{"formula": "TiPtCuAl (110) surface", "sg": "No. 216", "case": "4.3 Å film", "xc": "DFT (r2SCAN)", "work function φ [eV]": 4.52}
{"formula": "PdSe (101) surface", "sg": "No. 131", "case": "9.5 Å film", "xc": "DFT (r2SCAN)", "mean nearest-neighbour (NN) spacing [Å]": 2.401, "extent of the slab's atomic coordinates along the surface normal [Å]": 7.728, "shortest interatomic distance d_min [Å]": 2.360}
{"formula": "Hf₅Fe₄Cu", "sg": "No. 123", "xc": "hybrid DFT (HSE06)", "calculated bandgap energy [eV]": 0.00}
{"formula": "PdSi2", "sg": "Pnnm", "xc": "AM05", "remark": "doubtful: the k-mesh, or the interpolation on it, may be too coarse", "average DOS within approximately ±0.4 eV of the Fermi level [states/eV per atom]": 0.325}
{"formula": "Sc₃ZrSn₂N₂", "sg": "No. 156", "xc": "r2SCAN-L", "average DOS within approximately ±0.4 eV of the Fermi level [states/eV per atom]": 0.397}
{"formula": "Lu₂ScAlO₆", "sg": "No. 146", "case": "hafnium-for-scandium substitution (Hf_Sc), 1 in 4", "xc": "DFT (PBEsol)", "total magnetic moment per cell [Bohr magnetons]": 1, "largest atomic spin magnetic moment [Bohr magnetons]": 0.093}
{"formula": "BaCoP₂O₇", "sg": "No. 2", "case": "silicon-for-phosphorus substitution (Si_P) (site 1 of 2), 1 in 12", "xc": "DFT (r2SCAN)", "calculated widest DOS gap near the Fermi level E_F [eV]": 1.262, "calculated E_gap (HOMO-LUMO) [eV]": 0.021}
{"formula": "HfZr2Cu", "sg": "P4/mmm", "case": "(110) surface, 8.9 Å film", "xc": "r2SCAN+D3(BJ)-ATM+SOC", "remark": "doubtful: it includes the strain energy of another functional's geometry", "E_surf [J m-2]": 1.99}
{"formula": "Zr3Co2Ga4", "sg": "P-6", "case": "Mn substituting for Co (next to 3 Ga and 6 Zr), 1 in 6", "xc": "DFT (r2SCAN)", "average DOS within approximately ±0.4 eV of the Fermi level [states/eV per atom]": 0.426}
{"formula": "Ga6PAs4Sb", "sg": "Cm", "case": "Ge substituting for Ga (site 1 of 6), 1 in 18", "xc": "DFT (r2SCAN)", "cell length a [Å]": 14.95, "b lattice parameter [Å]": 4.058, "cell parameter along the c axis [Å]": 9.636, "average of the 4 shortest interatomic distances from the doping site [Å]": 2.518, "change in cell volume per atom [%]": 0.602}
{"formula": "Sr₃Gd₄O₉", "sg": "No. 146", "case": "neutral strontium self-interstitial (Srᵢ), 32-atom cell, from the pure elements", "xc": "DFT (PBEsol)", "formation enthalpy [eV]": 2.27}
{"formula": "YInSe3", "sg": "R3m", "xc": "r2SCAN+D3(BJ)", "cell length a [Å]": 4.138, "cell parameter along the c axis [Å]": 28.96, "density [g/cm^3]": 5.111, "mean nearest-neighbour (NN) spacing [Å]": 2.651, "average layer spacing d_avg [Å]": 9.653}
{"formula": "TiFe₄In", "sg": "No. 216", "case": "neutral iron-on-titanium antisite defect (Fe_Ti), 24-atom cell", "xc": "MGGAC", "remark": "doubtful", "average DOS within approximately ±0.4 eV of the Fermi level [states/eV per atom]": 0.774, "degree of spin polarisation around E_F [%]": -43.38, "total magnetic moment per cell [Bohr magnetons]": 37.93, "largest atomic spin magnetic moment [Bohr magnetons]": 3.086}
{"formula": "TaTi₂Mo₅", "sg": "No. 131", "xc": "hybrid DFT (HSE06)", "remark": "doubtful: it includes the strain energy of another functional's geometry", "heat of formation [eV atom⁻¹]": -0.06}
{"formula": "Nb₂CN", "sg": "No. 36", "case": "neutral carbon-on-nitrogen antisite defect (C_N), 32-atom cell", "xc": "hybrid DFT (HSE06)", "average DOS within approximately ±0.4 eV of the Fermi level [states/eV per atom]": 0.449}
{"formula": "Y₂Sc₈AlGaN₁₂", "sg": "No. 8", "xc": "r2SCAN+rVV10", "remark": "doubtful", "CBM effective mass [mₑ]": 0.30}